With r²SCAN+rVV10, we obtain for CuBe2GaTe4 [I-4] a net spin moment of 0.00 μB/atom.
Calculations on YPSe4 [P-1] with r²SCAN+rVV10 yield a net spin moment of 0.00 μB/atom.
Calculations on RbZn2Sb2 [P-3m1] with DFT (r2SCAN) yield a net spin moment of 0.00 μB/atom.
Calculations on Cu2MgO4 [I41/a] with r²SCAN+U yield a net spin moment of 0.00 μB/atom.
With r²SCAN+rVV10, we obtain for CaAl [Cmcm] a net spin moment of 0.00 μB/atom.
Calculations on Sn2Ge3SiO12 [Cmm2] with DFT (r2SCAN) yield a net spin moment of 0.00 μB/atom.
With r²SCAN+rVV10, we obtain for LiTaOsSn [F-43m] a net spin moment of 0.00 μB/atom.
Calculations on Ni2TiTe2 [P-3m1] with DFT (PBEsol) yield a net spin moment of 0.00 μB/atom.
Calculations on TlBiO2 [Pbcm] with DFT (r2SCAN) yield a net spin moment of 0.00 μB/atom.
Calculations on BaTaNbO6 [P-1] with r²SCANh yield a net spin moment of 0.00 μB/atom.
Calculations on LiVS2 [C2/m] with r²SCAN+rVV10 yield a net spin moment of 0.00 μB/atom.
With DFT (r2SCAN), we obtain for RbAu3S2 [P-3m1] a net spin moment of 0.00 μB/atom.
With DFT (r2SCAN), we obtain for NbSiB [Pmmm] a net spin moment of 0.00 μB/atom.
Calculations on Cs2NaSn3Sb3 [P3m1] with r²SCAN+rVV10 yield a net spin moment of 0.00 μB/atom.
With DFT (r2SCAN), we obtain for Na3Zr4Se7 [C2/m] a net spin moment of 0.00 μB/atom.
With DFT (r2SCAN), we obtain for PbWO4 [I41/amd] a net spin moment of 0.00 μB/atom.
With DFT (r2SCAN), we obtain for Cu2Re3O9 [P6/mmm] a net spin moment of 0.00 μB/atom.
With hybrid DFT (HSE06), we obtain for Lu4ZrGe2O12 [C2/m] a net spin moment of 0.00 μB/atom.
Calculations on Cu37In3Ga6Si6 [R3m] with DFT (r2SCAN) yield a net spin moment of 0.00 μB/atom.
Calculations on LiAlGe2Si7As2 [R3m] with DFT (r2SCAN) yield a net spin moment of 0.00 μB/atom.
With DFT (r2SCAN), we obtain for TcCo3Si4 [R3] a net spin moment of 0.25 μB/atom.
Calculations on CuAlOSe [P4/nmm] with DFT (r2SCAN) yield a net spin moment of 0.00 μB/atom.
Calculations on Ba3TeO6 [Cc] with DFT (r2SCAN) yield a net spin moment of 0.00 μB/atom.
With DFT (r2SCAN), we obtain for ordered Ba0.5Ca0.5Sn3 [P4/mmm] a net spin moment of 0.00 μB/atom.